β-Si3N4(0001) with 6.0 OH and 6.0 NH per nm², reaction Ru(tmm)(CO)3 → Ru(tmm)(CO)2* + CO (Ru(tmm)(CO)3 = tricarbonyl(trimethylenemethane)ruthenium) at a full inhibitor layer of (dimethylamino)trimethylsilane (bound by SiMe3(NMe2) + H* → SiC3H9* + C2H7N; 2.0 per nm²), less one molecule per cell,, 1.50 nm² cell, gas at 10 Pa; transition-state theory on optB88-vdW//r²SCAN+rVV10 (remark: not checked against measurements; an unconfirmed saddle; the slab has a lower form; with estimated vibrations); Arrhenius activation energy of the reaction from the adsorbed state (250 °C): 1.53 eV; log10 of the rate constant of the reaction from the adsorbed state in s⁻¹ (250 °C): -1.2; log10 of the reverse rate constant in s⁻¹ (250 °C): 9.0; log10 of the reaction probability per collision (250 °C): -11.7
bare WC(0001), ending in W, reaction H2 → H* + H*, at a gas pressure of 10 Pa, in a 0.88 nm² simulation cell; transition-state theory on rev-vdW-DF2//r²SCAN+rVV10 (remark: r2SCAN+rVV10 missed its lab check on barriers); Arrhenius activation energy of the reaction from the adsorbed state (250 °C): 0.12 eV; log10 of the rate constant of the reaction from the adsorbed state in s⁻¹ (250 °C): 11.5; log10 of the reverse rate constant in s⁻¹ (250 °C): -2.1; log10 of the reaction probability per collision (250 °C): -0.1
methylated amorphous SiO2 (a model of SiOCH), with 2.8 Si-CH3 and 1.4 OH per nm², reaction O-H* + Mo(C6H6)2 → O-Mo(C6H6)(C6H6·H)*, 1.45 nm² cell, gas at 10 Pa; transition-state theory on r²SCAN+rVV10 (remark: this method missed its lab check on sticking probabilities; a lower path may exist; one patch of a glass that a learned potential made; the slab may have a lower form); Arrhenius activation energy of the reaction from the adsorbed state (250 °C): 1.34 eV; log10 of the prefactor of the reaction from the adsorbed state in s⁻¹ (250 °C): 12.1; log10 of the rate constant of the reaction from the adsorbed state in s⁻¹ (250 °C): -0.8; log10 of the reverse rate constant in s⁻¹ (250 °C): 2.9
Ru (0001), bare, reaction HfCp(NMe2)3 → C11H22HfN3* + H* (by C-H scission; HfCp(NMe2)3 = (cyclopentadienyl)tris(dimethylamido)hafnium) at a full inhibitor layer of trichloro(propyl)silane (bound by Si(nPr)Cl3 → SiC3H7Cl* + 2 Cl*; 1.3 per nm²), less one molecule per cell,, at a gas pressure of 10 Pa, in a 1.57 nm² simulation cell; transition-state theory on rev-vdW-DF2//r²SCAN+rVV10 (remark: not checked against measurements; the inhibitors move aside, over an unknown barrier; with estimated vibrations); Arrhenius activation energy of the reaction from the adsorbed state (250 °C): 0.37 eV; log10 of the rate constant of the reaction from the adsorbed state in s⁻¹ (250 °C): 9.6; log10 of the reverse rate constant in s⁻¹ (250 °C): 4.7; log10 of the reaction probability per collision (250 °C): 0.0
amorphous Al2O3 with 7.2 OH per 100 Å² of surface, reaction O-H* + MoF6 → O-MoF5* + HF at a full inhibitor layer of bis(dimethylamino)dimethylsilane (bound by SiMe2(NMe2)2 + H* → SiC4H12N* + C2H7N; 1.8 per nm²), less one molecule per cell,, at a gas pressure of 10 Pa, in a 1.11 nm² simulation cell; transition-state theory on rev-vdW-DF2//r²SCAN+rVV10 (remark: not checked against measurements; one patch of a glass that a learned potential made; the slab has a lower form; with estimated vibrations); Arrhenius activation energy of the reaction from the adsorbed state (400 °C): 0.50 eV; log10 of the rate constant of the reaction from the adsorbed state in s⁻¹ (400 °C): 9.5; log10 of the reverse rate constant in s⁻¹ (400 °C): 5.2; log10 of the reaction probability per collision (400 °C): -2.5
amorphous HfO2 with 6.7 OH per nm², reaction O-H* + Ru(EtCp)2 → O-Ru(EtCp)* + EtCpH (Ru(EtCp)2 = bis(ethylcyclopentadienyl)ruthenium) at a full inhibitor layer of ethanol (bound by EtOH + OH* → C2H5O* + H2O; 5.9 per nm²), less one molecule per cell,, 1.19 nm² cell, gas at 10 Pa; transition-state theory on HSE06-D3(BJ)//r²SCAN+rVV10 (remark: not checked against measurements; an unconfirmed saddle; one patch of a glass that a learned potential made; with estimated vibrations); Arrhenius activation energy of the reaction from the adsorbed state (250 °C): 2.90 eV; log10 of the rate constant of the reaction from the adsorbed state in s⁻¹ (250 °C): -15.5; log10 of the reaction probability per collision (250 °C): -26.1
(110)-oriented W with a (2×1) superstructure of O in threefold hollows (one O per two surface W atoms), reaction aniline → C6H6N* + H* (by C-H scission, on the surface's metal atoms), at a gas pressure of 10 Pa, in a 1.13 nm² simulation cell; transition-state theory on rev-vdW-DF2//r²SCAN+rVV10 (remark: this method missed its lab check on sticking probabilities); Arrhenius activation energy of the reaction from the adsorbed state (250 °C): 0.88 eV; log10 of the rate constant of the reaction from the adsorbed state in s⁻¹ (250 °C): 4.1; log10 of the reverse rate constant in s⁻¹ (250 °C): 9.2; log10 of the reaction probability per collision (250 °C): -3.8
Cu (111), bare, reaction SiMe2(C2H4CF3)(NMe2) → C7H15F3NSi* + H* (by C-H scission; SiMe2(C2H4CF3)(NMe2) = (dimethylamino)dimethyl(3,3,3-trifluoropropyl)silane), at a gas pressure of 10 Pa, in a 0.88 nm² simulation cell; transition-state theory on rev-vdW-DF2//r²SCAN+rVV10 (remark: this method missed its lab check on sticking probabilities; crowded by its periodic images); Arrhenius activation energy of the reaction from the adsorbed state (250 °C): 0.76 eV; log10 of the rate constant of the reaction from the adsorbed state in s⁻¹ (250 °C): 6.0; log10 of the reverse rate constant in s⁻¹ (250 °C): 11.4; log10 of the reaction probability per collision (250 °C): -6.4